HgLiTlTe2 [I-4m2, No. 119]; DFT (LDA) (remark: doubtful); average high-frequency dielectric constant: 14.88; n_avg (long-wavelength limit, mean over directions): 3.857
CdCaPH [P63mc, No. 186]; DFT (PBEsol); heat of formation: -0.60 eV atom⁻¹
PtSnTiSe6 [P3m1, No. 156]; vdW-DF3-opt1; near-Fermi-level density of states (DOS, window half-width ≈ 0.2 eV): 0.210 states/eV per atom
Al2CoPt2FeMn2 [P-4m2, No. 115]; vdW-DF-cx; calculated Eg: 0.00 eV
AgCNSe [Pnnm, No. 58]; DFT (PBEsol); mean atomic volume: 21.8 A^3/atom
In2B2N3Sb [Imm2, No. 44]; DFT (r2SCAN); near-Fermi-level density of states (DOS, window half-width ≈ 0.2 eV): 0.160 states/eV per atom
CuRu2Ti3 [P4/mmm, No. 123], +2.4% strain applied along the [001] axis; DFT (PBEsol); near-Fermi-level density of states (DOS, window half-width ≈ 0.2 eV): 0.697 states/eV per atom; E(ε) − E(0): 3.727 meV per atom; tension-positive uniaxial stress: 3.880 GPa
Sc8Te3Se9 [C2, No. 5], under biaxial strain of +4.5% in the (010) plane; MACE-MPA-0 (machine-learned potential); mean atomic volume: 27.8 A^3/atom
In9Ir2Sr [P6/mmm, No. 191]; DFT (r2SCAN); ρ: 8.505 g/cc; average nearest-neighbor distance ⟨dNN⟩: 2.846 Å; cell length a: 8.934 Å; c-axis length: 4.252 Å; average distance from the Sr site to its 20 nearest neighbors: 4.059 Å
Co4Y2Si3P [P4mm, No. 99], spin-polarized, FM; DFT (r2SCAN) (remark: doubtful); mean atomic volume: 14.3 A^3/atom
Zr3NbAl2C2 [P-3m1], P-3m1 order with 17% unlike pairs; MS0; near-Fermi-level density of states (DOS, window half-width ≈ 0.4 eV): 0.348 states/eV per atom
Al4Ga2P3As3 [Cm, No. 8]; N12; hole effective mass mh* harmonically averaged over directions: 0.247 m_0
Mo3VSe4Te4 [Pm], -4.5% uniaxial strain along [010], other dimensions held; r2SCAN+rVV10; near-Fermi-level density of states (DOS, window half-width ≈ 0.4 eV): 0.369 states/eV per atom; E(ε) − E(0): 21.63 meV per atom; tension-positive uniaxial stress: -6.630 GPa
Cu6Pt [R-3, No. 148], in the unit cell of NiCu6; EAM (force field); elastic constant C44: 48.14 GPa; isotropic Poisson ratio (VRH): 0.325; speed of sound (longitudinal, polycrystalline): 4.291 km/s; S-wave velocity of the polycrystalline material: 2.186 km/s; ΘD (elastic): 321.2 K
Hf3SiO [Cmcm, No. 63]; v2-sregTM; near-Fermi-level density of states (DOS, window half-width ≈ 0.2 eV): 0.287 states/eV per atom
Sn2Al4CoGd2 [I4/mmm, No. 139]; DFT (r2SCAN); near-Fermi-level density of states (DOS, window half-width ≈ 0.2 eV): 0.241 states/eV per atom; spin polarization near EF: -0.74 %; highest spin magnetic moment among all atomic sites: 6.834 Bohr magnetons